First-principles data

[r2SCAN] Zr2Si [I4/mcm], Zr-Si divacancy (remark: not checked against measurements; its lowest form is 2 × Si vacancy plus Si on Zr's site; a lower path may exist; uses lower magnetic states in which it wasn't relaxed): migration volume in the basal plane = 7.1 Å3, ν* (Vineyard), ⊥ c = 5.7 THz
[r2SCAN] amorphous mixed oxide of indium, gallium and zinc in the atomic proportions 3:1:1, O atom (bonded to 3 In and 1 Zn; 3.93 Å from the defect) at interstitial H (charge +1; as a hydroxyl; nearest metals In at 2.6 Å, Ga at 2.7 Å, In at 2.7 Å, In at 2.8 Å and In at 2.8 Å) (remark: such values missed their lab check; a learned potential made the glass): oxygen-17 quadrupolar coupling C_Q = -1.35 MHz, quadrupolar asymmetry = 0.28
[r2SCAN] ordered Ga0.25Al0.75P [P-43m], Si interstitial, ordered alloy (remark: the spin is unsure; a lower state may be missing; the guest may have taken a host atom's site): number of unpaired electrons (q = +4) = 0.0
[RPBE//rev-vdW-DF2] the reaction SiH2I2* → SiH2I* + I* on Si-terminated TaSi2(10-12) precovered with 3.9 N(CH3)2 per nm², 1.53 nm² cell (remark: not checked against measurements; an adsorbed state may be short-lived; it may split as it lands; the surface itself rearranges; the layer rearranges into a higher form than its reference, and a lower one may exist): reaction energy E_rxn, non-interacting separate adsorbates = 0.32 eV
[rev-vdW-DF2] atomic F on the Al-terminated θ-CuAl2(001) surface, 1.4 F atoms/nm², most stable site (remark: not fully relaxed): z(F) − z(top atoms of clean surface) = 2.02 angstrom, distance from the fluorine atom to its nearest aluminum neighbor = 1.70 angstrom, partial charge on F from Bader analysis = -0.88 e
[harmonic transition-state theory on RPBE//rev-vdW-DF2] HCOOH* → CHOH* + O* on Mo(321) precovered with 3.0 (CH3)3CN/nm², simulation cell of 1.67 nm² in the surface plane (remark: the layer rearranges into a lower form than its reference; the layer has a lower arrangement that the search missed; counts from the reactant's rearranged layer; the search may have missed a lower arrangement of the layer): log10 of the forward rate coefficient in s⁻¹ at 200 °C = 5.8, log10 of the forward rate coefficient in s⁻¹ at 300 °C = 7.1, log10 of the forward rate coefficient in s⁻¹ at 400 °C = 8.1, log10 of the reverse rate constant in s⁻¹ at 300 °C, per site at unit coverages = -4.9
[optB88-vdW on rev-vdW-DF2 geometries] adsorbate-free W(110) surface, ordered monolayer of C6H6O (R-OH → RO* + ½ H2, R = phenyl), coverage 3.54 molecules nm⁻², 1 per surface cell (remark: this kind of calculation missed its lab check; such changes were mostly too negative; noisy by about 0.05 eV): Φ_coated − Φ_uncoated = -1.07 eV
[HSE06] alpha-quartz silicon dioxide [P3221], As–vacancy defect pair (As_Si–V_Si), ground-state structure at each charge state q (remark: the supercell may bias an open shell's anisotropy; depends on the cell's size; not checked against measurements): formation energy change ΔE_form of the defect in charge state 0 for a -1.5% hydrostatic change in cell volume = -47 meV, formation energy change ΔE_form of the defect in charge state 0 for a +1.5% hydrostatic change in cell volume = 64 meV, ΔE_form (-2% biaxial strain, (001) plane, q = 0) = 61 meV, E_form(ε = -1%) − E_form(ε = 0), uniaxial σ ∥ [100], q = 0, lowest-energy orientation = -60 meV, E_form(ε = +1%) − E_form(ε = 0), uniaxial σ ∥ [100], q = 0, lowest-energy orientation = -56 meV
[PBEsol ΔSCF on r²SCAN+rVV10 geometries] bare Ru(0001), C atom (bonded to 3 H and C, and to Ru of the surface) of intact adsorbed Ru(acac)3, coverage 0.63 per nm² (remark: its lab check passed, but had no case like this; partly dissociated, with a bond stretched by over 18%): binding energy of the C 1s photoemission line (zero at the Fermi level, calibrated using one measured line) = 284.90 eV
[HISS] alpha-aluminium oxide, Pt interstitial, spin magnetic moments of 0 and 1 μB in charge states +2 and +1, respectively (remark: such values missed their lab check): reorganisation energy λ for q = +2, starting at the q = +1 equilibrium geometry = 2.07 eV, Huang–Rhys factor S for relaxation in charge state +2 from the geometry of charge state +1 = 88, 1D effective phonon energy ħΩ, charge +2, +2/+1 CCD = 20 meV, reorganisation energy λ for q = +1, starting at the q = +2 equilibrium geometry = 2.10 eV, Huang–Rhys factor S for relaxation in charge state +1 from the geometry of charge state +2 = 81, 1D effective phonon energy ħΩ, charge +1, +2/+1 CCD = 22 meV
[PBEsol ΔSCF on r²SCAN geometries] orthorhombic Hf0.5Zr0.5O2 between TiN(111) electrodes, O atom (bonded to 2 Zr at 1.99 to 2.15 Å and 1 Ti at 2.09 Å; 3.0 Å from the defect's centre; 1.9 Å into the orthorhombic Hf0.5Zr0.5O2 from the electrode's outer plane that the polarization points towards) at interstitial H (1.8 Å into the orthorhombic Hf0.5Zr0.5O2 from the electrode's outer plane that the polarization points towards) in a stack (remark: atoms' shifts narrowly missed their lab check; one small model of the interface; the stack's own moments are left out): O 1s binding energy shift with respect to the same atom without the defect = -0.52 eV, initial-state term of ΔE_B(O 1s) relative to the same atom in the defect-free model = -0.59 eV, final-state component of the O 1s CLS vs. the same atom in the defect-free cell = 0.07 eV
[one-shot HSE06 on r²SCAN+rVV10 orbitals and geometries] a free-standing (0001) film of 7 cation layers cut from wurtzite (P63mc) ZnO, 2×2 cell, with 2 × (OH⁻ added on the positive face and H⁺ added on the negative face), doped with 1 In for Zn and 1 N for O per 36 Å² cell, dopants in the outermost cation layer at the polarization's negative face (remark: the same calculation in r2SCAN+rVV10 missed its lab check): segregation energy per In atom from the film center, negative if favored = -1.184 eV per In
[LDA on r²SCAN+rVV10 geometries] shorted metal-ferroelectric-metal structure of Pca2_1 Hf0.5Zr0.5O2(001) with Ti-terminated TiN(111) as top and bottom electrodes, 8 cation planes thick, ordered alloy, rock-salt TiN strained to fit the film, abrupt single-domain model, polarization counted from cubic fluorite, polarized from bottom to top, with one added H atom between cation planes 4 and 5 from the bottom, one per 79 Å², neutral cell (remark: not checked against measurements; the film became distorted at an interface): added-H formation energy with H2 at 0 K as reference, no corrections = 1.65 eV
[PBE0-D3(BJ)/SMD//B3LYP-D4] NH3-assisted hydrolysis of the Si–Si bond in the silicon cluster model SiH2F-SiH3 in aqueous solution, plus 3 explicit H2O, etchant conc. 1 M, proceeding associatively on a path other than the lowest found (remark: this method missed its lab check): Gibbs free energy barrier at 25 °C (largest rise from the reactants or any preceding minimum) = 47.7 kJ mol⁻¹
[r2SCAN] amorphous In-Ga oxide (In:Ga = 1:5), O atom (bonded to 3 Ga; 3.69 Å from the defect) at an O vacancy holding one H (charge -1; as H on metal; the missing O was bonded to 1 In and 2 Ga; nearest metals Ga at 1.7 Å, In at 1.9 Å, Ga at 2.1 Å, Ga at 3.1 Å and Ga at 3.6 Å) (remark: not checked against measurements; a learned potential made the glass; metals trap two of the electrons, and in HSE06 such forms are almost never as stable as charge +1; without the cell's charged background, about 0.2 eV higher per unit of positive charge; with the core hole its sign may differ): O 1s BE shift (initial state only) vs. mean O BE of the defect-free film = -0.12 eV, O 1s binding energy shift in the initial-state approximation, relative to the same atom without the defect = 0.10 eV
[PBEsol on r²SCAN geometries] ZrC [Fm-3m], Ni migration by the vacancy mechanism, on Zr's site, paired with a vacancy of Zr, rich limits set by the pure elements or spontaneous vacancies, ignoring other compounds (remark: the same calculation in r2SCAN missed its lab check; a lower path may be missing; diffusion in real samples may be far faster): E_a for diffusion, equilibrium c_v, Zr-rich = 9.24 eV, E_a for diffusion, equilibrium c_v, C-rich = 8.27 eV